First-principles data

r2SCAN+rVV10 gives Zn(IO<sub>3</sub>)(OH) (Cc) a ρ<sub>calc</sub> of 4.44 g/cm3, an energy relative to competing phases of 56 meV per atom and an E<sub>coh</sub> of 3.26 eV/atom.

r2SCAN+D4 predicts that La<sub>4</sub>Ir<sub>2</sub>Cl (R-3m) has a ρ<sub>calc</sub> of 7.46 g/cm3, an energy relative to competing phases of 23 meV per atom and a N(E<sub>F</sub>) of 0.60 per eV per atom.